DFT results

Task: estimate the HSE06-D3(BJ)//r2SCAN+rVV10 result for the reaction RuH(chd)(CO)2* + H2 → RuH2(CO)2(chd·H)* on Si(100)-(2×1), with one H on each dimer atom, carrying the product of Ru(chd)(CO)3 → Ru(chd)(CO)2* + CO (1.18 nm² cell) (remark: not checked against measurements; other bonds change too).
Answer: reaction energy before product desorption, relative to the separated reactants 0.30 eV

Task: estimate the ωB97M-V//r2SCAN+rVV10 result for the reaction O-[C2H6ClSi]* + Hf(NMe2)4 → O-Hf(NMe2)3* + [C2H6ClSi]NMe2 (Hf(NMe2)4 = tetrakis(dimethylamido)hafnium) at a full inhibitor layer of dichlorodimethylsilane (bound by SiMe2Cl2 + H* → SiC2H6Cl* + HCl; 3.3 per nm²) on a-HfO2 slab with 6.7 surface OH per nm² (1.19 nm² cell) (remark: not checked against measurements; one patch of a glass that a learned potential made).
Answer: reaction energy before product desorption, relative to the separated reactants 0.39 eV

Q: What does r2SCAN+rVV10 give for the reaction MoCp2H2 → MoH(C5H5)2* + H* (MoCp2H2 = bis(cyclopentadienyl)dihydridomolybdenum) at a full inhibitor layer of butanethiol (bound by BuSH → C4H9S* + ½ H2; 6.1 per nm²), less one molecule per cell, on bare W(110) slab (1.48 nm² cell) (remark: not checked against measurements; other bonds change too; the inhibitors move aside, over an unknown barrier; the reference layer relaxed to a lower form)?
A: The reaction energy before product desorption, relative to the separated reactants is -0.01 eV.

Q: What does rev-vdW-DF2//r2SCAN+rVV10 give for the reaction HfCl4 → HfCl3* + Cl* at a full inhibitor layer of 1,3-diisopropylimidazol-2-ylidene (bound by IiPr → C9H15N2* + ½ H2; 1.9 per nm²) on bare Ru(0001) slab (1.57 nm² cell) (remark: not checked against measurements; the inhibitors move aside, over an unknown barrier)?
A: The reaction energy before product desorption, relative to the separated reactants is -0.46 eV.

Task: estimate the r2SCAN+rVV10 result for the reaction O-[C6H11]* + Hf(NMe2)4 → O-Hf(NMe2)3* + [C6H11]NMe2 (Hf(NMe2)4 = tetrakis(dimethylamido)hafnium) at a full inhibitor layer of 3-hexyne (bound by hexyne + H* → C6H11*; 2.7 per nm²) on amorphous WO3 slab with a surface OH density of 4.1 per nm², modeling the native oxide on tungsten (1.46 nm² cell) (remark: not checked against measurements; a surface atom is drawn up, over an unknown barrier; one patch of a glass that a learned potential made).
Answer: reaction energy before product desorption, relative to the separated reactants 0.14 eV and ΔE_rxn (separated reactants → separated products) -0.54 eV

Q: What does r2SCAN+rVV10 give for the reaction Ru(EtCp)* + H2 → RuH* + EtCpH on Cu2O(100) with 5.6 bridging OH per nm² (a model of copper's native oxide), carrying the product of O-H* + Ru(EtCp)(NC4H4) → O-Ru(EtCp)* + pyrrole (1.43 nm² cell) (remark: not checked against measurements; the precursor's own reaction is doubtful)?
A: The reaction energy before product desorption, relative to the separated reactants is 0.25 eV, the ΔE_rxn (separated reactants → separated products) is 2.67 eV and the gaseous product desorption energy is 2.42 eV.

Task: estimate the rev-vdW-DF2//r2SCAN+rVV10 result for the reaction Ru(EtCp)2 → C14H17Ru* + H* (by C-H scission, and then H2O leaves to the gas; Ru(EtCp)2 = bis(ethylcyclopentadienyl)ruthenium) at a full inhibitor layer of pyridine (bound by pyridine → pyridine*; 1.9 per nm²), less one molecule per cell, on disordered RuO2 on Ru(0001) with an OH density of 3.8 nm⁻² (ruthenium native-oxide model) (1.57 nm² cell) (remark: not checked against measurements; its electronic state is in doubt; one patch of a glass that a learned potential made).
Answer: reaction energy before product desorption, relative to the separated reactants -0.53 eV and ΔE_rxn (separated reactants → separated products) 0.35 eV

Q: What does r2SCAN+rVV10 give for the reaction [C6H6N]* + HfCl4 → Cl* + [C6H6N]HfCl3 at a full inhibitor layer of aniline (bound by aniline + OH* → C6H6N* + H2O; 3.3 per nm²) on hydroxylated hexagonal La2O3(0001), with 10.0 OH per nm² (1.20 nm² cell) (remark: not checked against measurements; other bonds change too; the slab has a lower form; the surface has many forms, and lower ones may exist)?
A: The ΔE_rxn (separated reactants → separated products) is 0.14 eV.

Q: What does HSE06-D3(BJ)//r2SCAN+rVV10 give for the reaction O-H* + Hf(MeCp)2Me(OMe) → O-Hf(MeCp)2(OMe)* + CH4 (Hf(MeCp)2Me(OMe) = methoxo(methyl)bis(methylcyclopentadienyl)hafnium) on 4H-SiC(0001), with one OH on each top Si atom (0.98 nm² cell) (remark: not checked against measurements; on the hexagonally stacked one of this polytype's two terraces)?
A: The reaction energy before product desorption, relative to the separated reactants is -1.26 eV, the ΔE_rxn (separated reactants → separated products) is -1.05 eV, the overall reaction energy, separated reactants to separated products (annealed surface) is -1.63 eV and the gaseous product desorption energy is 0.21 eV.

Task: estimate the r2SCAN+rVV10 result for the reaction Ge-H* + MoO2Cl2 → Ge-MoO2Cl* + HCl on Ge(100) (2×1) reconstructed surface with every dimer atom capped by one H (1.28 nm² cell) (remark: not checked against measurements).
Answer: reaction energy before product desorption, relative to the separated reactants 0.18 eV, ΔE_rxn (separated reactants → separated products) 0.44 eV and gaseous product desorption energy 0.25 eV

Q: What does optB88-vdW//r2SCAN+rVV10 give for the reaction [C4H9O3P]H* + Hf(NMe2)4 → [C4H9O3P]Hf(NMe2)3* + HNMe2 (Hf(NMe2)4 = tetrakis(dimethylamido)hafnium) at a full inhibitor layer of butylphosphonic acid (bound by BuPO3H2 → PC4H10O3* + ½ H2; 5.4 per nm²), less one molecule per cell, on bare Co(0001) slab (1.47 nm² cell) (remark: not checked against measurements)?
A: The reaction energy before product desorption, relative to the separated reactants is 0.90 eV and the ΔE_rxn (separated reactants → separated products) is 0.63 eV.

Q: What does HSE06-D3(BJ)//r2SCAN+rVV10 give for the reaction Ru(EtCp)* + H2 → RuH* + EtCpH on O-Ru(EtCp)*-modified a-Al2O3 (7.2 OH per square nanometre), the chemisorbed product of O-H* + Ru(EtCp)(dmpd) → O-Ru(EtCp)* + Hdmpd (1.11 nm² cell) (remark: not checked against measurements; one patch of a glass that a learned potential made; the reference surface relaxed to a lower form; the slab has a lower form)?
A: The ΔE_rxn (separated reactants → separated products) is 3.47 eV and the overall reaction energy, separated reactants to separated products (annealed surface) is 3.16 eV.